Within HSE06 at r2SCAN's lattice, the nitrogen–silicon complex (NO–SiY) in cubic Y<sub>2</sub>O<sub>3</sub> (charge +1, C1 symmetry, local vibrational mode: the highest of 5, shared by the defect's Si and N) (remark: its lab check passed, but had no case like this) is found to have a harmonic vibrational wavenumber of 788 cm⁻¹.
Within r²SCAN, migration of the zinc interstitial in rhombohedral AlLaO<sub>3</sub> (path: the lowest for long-range travel, charge +2) (remark: rough, as the host's stress is far from linear; not checked against measurements) is found to have a migration barrier at a hydrostatic volumetric strain of -1.5% of 1.199 eV, a migration barrier at a hydrostatic volumetric strain of +1.5% of 1.057 eV and an E<sub>m</sub> at +2% biaxial (001) in-plane strain of 0.708 eV.
Within HSE06, O interstitial near the amorphous Al<sub>2</sub>O<sub>3</sub>/amorphous SiO<sub>2</sub> interface (layer: amorphous Al<sub>2</sub>O<sub>3</sub>, distance from interface 1: 2.7 Å, bonded atoms: 1 Al + 1 Si (charge 0), 3 Al (charge -2)) (remark: one site in one model) is found to have a net spin polarization N↑ − N↓ in charge state -2 of 0.00 μB, a d(O–Al), shortest bond of the O atom, q = -2 of 1.767 Å and a net atomic charge on the O atom from IAO population analysis, charge state -2 of -0.91 e.
Within LDA, the polar Pca2₁ phase of ZrO<sub>2</sub> with 6.25 cat.% Ta and N on 3.12% of anion sites (zero stress, single Zr<sub>30</sub>Ta<sub>2</sub>O<sub>62</sub>N<sub>2</sub> SQS, homogeneous polarization switching via the tetragonal phase) (remark: not checked against measurements) is found to have a polarisation switching barrier of 40.2 meV per formula unit, an energy difference between the reversed and initial states at fixed dopant positions of 0.3 meV per formula unit and a c-axis spontaneous polarization, half the polarization change on switching of 56.2 μC/cm².
gaseous SiCl2(SH) (name: dichloro(sulfanyl)silicon) was studied in binary-encounter-Bethe (BEB) theory on Hartree-Fock orbitals with an ωB97M-V threshold (remark: this method missed its lab check), where its maximum total electron ionization cross section σ<sub>max</sub> equals 12.7 Å².
An In atom (neighbours O at 2.06, 2.15, 2.23, 2.23 and 2.39 Å; H at 1.83 Å; nearest metal Zn at 3.03 Å; 1.83 Å from the defect) at interstitial H (charge -1; as H on metal; nearest metals In at 1.8 Å, In at 2.1 Å, Zn at 2.2 Å, Zn at 2.4 Å and Zn at 3.2 Å) in a-In–Ga–Zn–O with cation ratio In:Ga:Zn = 1:1:4 was studied in LAK on r2SCAN geometries (remark: such values missed their lab check, which had only other elements; a learned potential made the glass; usually not the lowest form at this charge; the sign means little, as η is near 1), where its ¹¹⁵In NQCC (C_Q) equals -291 MHz and its η<sub>Q</sub> equals 0.87.
an interstitial O<sub>2</sub> molecule in 4:2:3 amorphous In-Ga-Zn oxide (ratio In:Ga:Zn) (at a site beside a void where it rests at charge 0 as a triplet O2 molecule, with O bonded to Zn at 2.32 Å, Zn at 2.37 Å, and O bonded to Zn at 2.23 Å, Fermi level at the conduction band minimum, against O2 gas) was studied in HSE06 (remark: a learned potential made the glass; not checked against measurements, and a related check on crystals missed; without dispersion; one site in one model), where its charged-state formation energy (q = -2) equals 0.48 eV.
Within DD-r2SCAN, a technetium-for-tin substitution (TcSn) in rutile SnO<sub>2</sub> (No. 136) (spin-polarized, total moment 1 μB at charge state +2 and 2 μB at charge state +1) (remark: such values missed their lab check) is found to have a vertical emission energy for radiative electron capture at charge state +2 of 2.04 eV, a vertical electron photoionization energy of the defect in charge state +1 of 3.70 eV, a vertical PL energy, valence band hole captured by the defect at q = +1 of 0.29 eV and an E<sub>opt</sub> (vertical), hole photoionization to the valence band from charge +2 of 1.94 eV.
A Zn atom (neighbours O at 1.90, 1.94, 2.02, 2.19 and 2.23 Å; nearest metal In at 2.93 Å) in amorphous In-Ga-Zn oxide (In:Ga:Zn = 10:1:1) (defect-free, quenched sample 5) was studied in r²SCAN (remark: not checked against measurements; a learned potential made the glass), where its initial-state Zn 1s core-level binding energy shift relative to the Zn average in the defect-free film equals -0.36 eV.
Within r²SCAN, S diffusion along the Σ11 (113)[1-10] symmetric tilt grain boundary in fcc Ag (remark: this method missed its lab check) is found to have a total activation energy for diffusion along [1-10] of 1.00 eV, a total activation energy for diffusion along [33-2] of 1.20 eV, an activation energy in the easiest direction minus the bulk value of -0.15 eV and an E<sub>a</sub>,gb(min) − E<sub>a</sub>,bulk + ΔE<sub>seg</sub> of -0.24 eV.
The reaction H(g) → H(surface) on monolayer MoS2, after adsorbing 1.4 H per nm² (1.40 nm² cell) was studied in rev-vdW-DF2//r2SCAN+rVV10 (remark: not checked against measurements), where its avg. reaction energy, zero to current coverage equals -1.13 eV.
An aluminum-for-zirconium substitution (AlZr) in ZrHfO<sub>4</sub> (No. 7) (spin-polarized, total moment 1 μB at charge state 0 and 0 μB at charge state -1) was studied in r²SCAN (remark: the same atoms are lower as another defect; such values missed their lab check), where its effective harmonic phonon energy of the q = 0 potential energy curve in the 0/-1 configuration coordinate diagram equals 28 meV, its Franck–Condon shift d<sub>FC</sub> in charge state -1, from the geometry of charge state 0 equals 1.32 eV, its Huang–Rhys S of the final charge state -1 after a vertical transition at the geometry of charge state 0 equals 32, its effective harmonic phonon energy of the q = -1 potential energy curve in the 0/-1 configuration coordinate diagram equals 36 meV and its luminescence band width at 0 K for capture of an electron by the defect with charge 0 equals 0.58 eV.
An O atom (neighbours Ga at 1.79 Å (which has 4 O), In at 2.16 Å (5 O), In at 2.21 Å (5 O)) in a-In–Ga–Zn–O with cation ratio In:Ga:Zn = 2:2:1 (defect-free quenched configuration #5, spectral broadening 1 eV, measured ZnO peak used as the energy calibration standard) was studied in r2SCAN with half a core hole (remark: such values missed their lab check; a learned potential made the glass), where its E<sub>onset</sub> (O K-edge, σ = 0.25 Mb) equals 531.43 eV, its absorption-weighted mean photon energy ⟨E⟩ at the O K edge from 528 to 548 eV equals 538.61 eV, its energy of the 1st of 2 peaks in the oxygen K-edge X-ray absorption spectrum equals 536.5 eV and its O K-edge XAS peak position (peak 2 of 2) equals 538.8 eV.
the cleavage reaction N<sub>2</sub>H<sub>4</sub>(a) → 2 NH<sub>2</sub>(a) on the CO-covered Mo(110) facet (7.1 CO per square nanometre) (surface cell area 1.12 nm²) was studied in r2SCAN+rVV10//rev-vdW-DF2 (remark: the same calculation in rev-vdW-DF2 missed its lab check on clean surfaces' barriers), where its activation energy (E<sub>a</sub>) relative to the adsorbed reactant state equals 0.91 eV, its transition-state energy relative to the separately adsorbed products equals 3.12 eV and its change in transition-state energy from the clean surface, with both energies relative to the gas equals -0.16 eV.
Within harmonic transition-state theory on r2SCAN+rVV10//rev-vdW-DF2, the reaction SiH<sub>4</sub>* + F* -> SiH<sub>3</sub>* + HF* on silicon-terminated TaSi<sub>2</sub>(10-12) precovered with 15.7 F/nm² (surface cell area 1.53 nm²) (remark: the same calculation in rev-vdW-DF2 missed its lab check on clean surfaces' barriers; the surface itself rearranges; the layer rearranges into a lower form than its reference; the layer has a lower arrangement that the search missed; the search may have missed a lower arrangement of the layer; may include a further rebuilding of the surface; a lower path, on which other bonds change too, may exist) is found to have a lg(k<sub>rev</sub>/s⁻¹) at 300 °C, site-normalised, unit coverages of -0.7.
The fluorine–nitrogen complex (FO–NO) in monoclinic ZrO<sub>2</sub> (charge +1, spin 1/2, on the O site with 3 Zr at a mean 2.09 Å and the O site with 3 Zr at a mean 2.09 Å, about C1 symmetry, nucleus: O with 3 Zr at 2.04 to 2.18 Å, 2.73 Å from the atom with the most spin) was studied in DD-PBE0 on HSE06 geometries (remark: this charge is never the stable one), where its ¹⁷O A<sub>iso</sub> equals -14.0 MHz, its anisotropic ¹⁷O hyperfine coupling constant b (A∥ = a + 2b) equals -6.52 MHz and its ∫(ρ↑ − ρ↓) dV over the atom's Voronoi cell equals 0.039 electrons.
Zr on Al's site next to a vacancy of N in wurtzite AlN (P63mc) (charge +1, spin 1/2, about Cs symmetry, nucleus: Zr with 4 N at 2.04 to 2.79 Å, part of the defect and with the most spin) was studied in r2SCAN on HSE06 geometries (remark: hardly checked against measurements for such a metal; the orbital term is left out, and may be large; the isotropic part lacks core polarization; in a test radical the isotropic part was over 25% off the all-electron value), where its ⁹¹Zr dipolar hyperfine term T (A∥ = a<sub>iso</sub> + 2T) equals 15.5 MHz.
Within r2SCAN+rVV10//rev-vdW-DF2, CH<sub>2</sub>CCH<sub>2</sub>* dissociation to CH<sub>2</sub>CCH* + H* at the (0001) surface of cobalt (remark: not checked against measurements; the program warned about an electronic state) is found to have an energy of reaction with all species adsorbed separately of -0.80 eV.
An O atom (neighbours Zn at 1.97 Å (which has 4 O), Zn at 2.10 Å (5 O), In at 2.10 Å (6 O), In at 2.15 Å (5 O)) in a-In–Ga–Zn–O with cation ratio In:Ga:Zn = 5:1:3 (defect-free quenched configuration #6, spectral broadening 1 eV, measured ZnO peak used as the energy calibration standard) was studied in r2SCAN with a full core hole (remark: not checked against measurements; a learned potential made the glass), where its O K-edge absorption cross section at the 1st of 3 peaks equals 0.98 Mb, its X-ray absorption cross-section σ at the 2nd of 3 O K-edge peaks equals 0.69 Mb and its σ<sub>abs</sub> at the 3rd of 3 O K-edge peaks equals 0.77 Mb.
Within PBEsol, a random distribution of Ta on the W sublattice of WC (No. 187) (2.9 defects per 100 lattice sites, i.e. 6% of the W sublattice) is found to have a volumetric mass density of 15.7 g/cc and a volume change relative to the perfect crystal with the same number of lattice sites (uncertainty at least 0.5 percentage points) of 0.5 %.
Within r²SCAN, a Ga vacancy containing 3 extra H near the interface of an amorphous SiO<sub>2</sub> film on amorphous InGaZnO<sub>4</sub> (within non-crystalline InGaZnO<sub>4</sub>, 2.6 Å from interface no. 1) (remark: one site in one model; includes a wider rearrangement of the stack; not checked against measurements) is found to have an E<sub>b</sub> relative to 3 free H atoms (positive if bound), at fixed charge q = +1 of 12.78 eV, an E<sub>b</sub> relative to 3 free H atoms (positive if bound), at fixed charge q = 0 of 14.29 eV, an energy required to remove 3 H as free atoms, with E<sub>F</sub> at the mid-gap of amorphous InGaZnO<sub>4</sub> of 13.59 eV and a total energy gain from adding 3 free H atoms, with the Fermi level at the bottom of the conduction band of amorphous InGaZnO<sub>4</sub> of 11.32 eV.
Within HISS, a silicon monovacancy near the interface of Si<sub>2</sub>N<sub>2</sub>O with the (001) face of silicon (d = 3.5 Å into Si from interface 2, 4 bonded Si neighbours) (remark: one site in one model; a nearby site is lower; a lower state of another sort isn't counted; includes a wider rearrangement of the stack; the carrier is trapped on other atoms nearby; not converged with the cell's size; the same calculation in HSE06 missed its lab check) is found to have a defect level (0/-1) above E<sub>V</sub> of silicon of 1.07 eV.
Within r²SCAN, the nitrogen–phosphorus complex (NSe–PSe) in 2H-WSe<sub>2</sub> (2H polytype, at the measured lattice, charge 0, C1 symmetry, local vibrational mode: the 2nd highest of 7) is found to have a harmonic vibrational wavenumber of 598 cm⁻¹ and a ν̃_harm (¹⁴N → ¹⁵N at the defect's N) of 579 cm⁻¹.
gaseous Ru(dmae) (name: (2-dimethylaminoethoxo)ruthenium) was studied in G0W0@ωB97X-D3(BJ)//ωB97X-D3(BJ) (remark: not checked against measurements; a ground state's spin is unsure), where its ionisation energy of occupied level 1, counted from the highest, degenerate levels grouped equals 5.5 eV, its ionisation energy of occupied level 2, counted from the highest, degenerate levels grouped equals 5.9 eV, its ionisation energy of occupied level 3, counted from the highest, degenerate levels grouped equals 6.0 eV, its ionisation energy of occupied level 4, counted from the highest, degenerate levels grouped equals 6.5 eV, its ionisation energy of occupied level 5, counted from the highest, degenerate levels grouped equals 6.6 eV and its ionisation energy of occupied level 6, counted from the highest, degenerate levels grouped equals 6.9 eV.